Calculated properties

wolframite TaInO$_{4}$, platinum dopant on a tantalum site, with 25% platinum; r2SCAN meta-GGA; calculated largest E$_{g}$ near the Fermi energy 2.086 eV; calculated HOMO-LUMO energy gap ΔE$_{HL}$ 0.294 eV
RuCs$_{4}$O$_{4}$ (space group C2/m), (010) facet, t$_{film}$ = 9.9 Å; DFT-LDA (remark: doubtful: the gap is so narrow that the bands may be crossed or inverted); calculated bandgap energy 0.05 eV
NiPdGe (space group P4/nmm), aluminum dopant on a palladium site, 1 in every 8 substituted; r2SCAN meta-GGA; substitution energy E$_{sub}$ 1.62 eV
Zn$_{2}$Rh$_{3}$MgO$_{8}$ (space group R$\bar{3}$m), neutral magnesium antisite on the rhodium site, 28-atom cell, chemical potentials of the pure elements; DFT-LDA (remark: doubtful: it includes the strain energy of another functional's geometry); formation enthalpy -3.82 eV
PtNi3Al4 (space group I4/mmm), neutral Pt vacancy, 32-atom cell; HSE06 hybrid DFT; near-Fermi-level density of states (DOS, window half-width ≈ 0.4 eV) 0.306 states/eV per atom
Ni$_{2}$Pt$_{7}$, thin (11$\bar{2}$0)-oriented layer, approx. thickness: 7 Å, orientation: {211} (parent cubic basis), substitution: Ir for outermost Pt; DFT (PBEsol); vacuum work function 5.49 eV
AuPd$_{5}$ (space group C2/m), (010) facet, t$_{film}$ = 16.6 Å; r²SCAN+SOC (remark: doubtful); near-Fermi-level density of states (DOS, window half-width ≈ 0.2 eV) 1.810 states/eV per atom
VScO$_{4}$ (space group P2/c), neutral vanadium vacancy defect, 48-atom cell, chemical potentials of the pure elements; BLYP (remark: doubtful: it includes the strain energy of another functional's geometry); formation enthalpy 14.76 eV